Computed values

DD-r²SCAN run on rhombohedral AlLaO3, Ni-for-Al substitution, net spin 1 μB at charge 0 and 2 μB at charge -1 (remark: such barriers missed their lab check, and real ones can be far lower) finished: electron capture barrier Eb (classical, CCD, initial charge state q = 0) = 1.66 eV, activation barrier for capture of an electron at charge 0, Marcus model = 2.11 eV, non-radiative hole-capture barrier by Marcus theory, starting from charge state -1 = 0.04 eV
DFT-r2SCAN run on interstitial Rh in amorphous SiBCN containing 8% H, Fermi level at mid-gap (remark: not checked against measurements; the glass is a bond-switching model; no lower charge was tried; the guest binds to a flaw of the glass in some cells; charge or spin leaves the guest in some cells; an electronic state is unsure) finished: thermodynamically stable charge state = 1 e
LC-ωPBE-D3(BJ)/SMD//B3LYP-D4 run on aqueous-phase oxidation of Si(GeH3)(SiH3)(OH)-GeH3 (a model cluster for SiGe) with H2O2 at the Si-Ge bond, 3 further explicit waters, etchant at 1 mol/L, multistep oxidation (remark: this method missed its lab check; the change with temperature is unreliable; ωB97M-V's barriers for Ge and SiGe are far above those from measured etch rates) finished: per-bond log10 TST rate (rate in s⁻¹) for 1 M etchant at T = 80 °C = -5.0
HSE06 ΔSCF run on monoclinic HfO2(001) on amorphous SiO2, O atom (bonded to 2 Hf at 1.89 to 2.01 Å with an angle of 116°; 2.7 Å from the defect's centre; 0.3 Å into the monoclinic HfO2 from the interface) at interstitial H (charge -1; 0.4 Å into the monoclinic HfO2 from the interface) in a stack (remark: atoms' shifts narrowly missed their lab check; one small model of the interface) finished: shift in the oxygen 1s binding energy from its average in the interior of the monoclinic HfO2 in the structure without the defect = -1.27 eV
DD-PBE0 run on an O vacancy holding one H in amorphous In-W oxide (In:W = 5:1), Fermi level at the conduction band minimum, against ½O2 and ½H2 (remark: a learned potential made the glass; not checked against measurements; single trapped electrons weren't searched, and may be lower in hybrids) finished: site-to-site standard deviation of the formation energy in charge state +1 = 0.40 eV
r²SCAN on HSE06 geometries run on bixbyite O3Y2, Ge-for-Y substitution, charge 0, spin 1/2, on the Y site with 6 O at a mean 2.28 Å, about C3 symmetry, nucleus: Y with 6 O at 2.26 to 2.31 Å, 5.17 Å from the atom with the most spin, mean of 3 alike (remark: this charge is never the stable one) finished: integrated spin magnetization in the atom's Voronoi volume = 0.001 electrons
HSE06 + one-dimensional multiphonon theory run on alpha-quartz O2Si, complex formed by a Hf-for-Si substitution and Na at an interstitial site, net spin 1 μB at charge 0 and 0 μB at charge -1 (remark: one charge is never the lowest (negative U); a lower electronic state was found; one vibration describes it poorly; such values missed their lab check badly, and real capture can be far faster) finished: electron capture cross section by direct multiphonon emission at room temperature for the defect in charge state 0 = 1.3e-22 cm², electron capture cross section by direct multiphonon emission at 450 K for the defect in charge state 0 = 8.3e-20 cm², electron capture coefficient Cn at room temperature by direct multiphonon capture, initial charge state 0 = 2.2e-15 cm³/s, activation energy of the electron capture cross-section near 300 K, charge state 0 = 0.50 eV
DFT-PBEsol run on c-AsB, diffusion of B-site La via B vacancies, path: the lowest for long-range travel, charge -3 (remark: not checked against measurements) finished: lowest eigenvalue of the saddle-point elastic dipole tensor relative to the orientation-averaged ground state (positive for lattice expansion) = -5.3 eV, ΔP2 (ΔP1 ≤ ΔP2 ≤ ΔP3), principal values of the saddle-point elastic dipole minus the orientation-averaged ground-state dipole, positive = expansive = -2.4 eV, largest principal value of the saddle-point elastic dipole tensor relative to the orientationally averaged ground-state dipole tensor (positive for lattice expansion) = 3.0 eV